| compound | space group | system | method | lattice thermal conductivity within one 100 nm grain (a) [W/(m K)] | lattice thermal conductivity within one 100 nm grain (b) [W/(m K)] | lattice thermal conductivity within one 100 nm grain (c) [W/(m K)] |
|---|---|---|---|---|---|---|
| CrWO4 | Cmmm | at 600 K | r2SCAN+U | 8.7 | 7.4 | 18 |